{"compound": "SrCuZnGaS4", "space_group": "P31", "method": "r2SCAN", "elastic shear modulus [GPa]": 32, "Young's modulus of elasticity [GPa]": 82}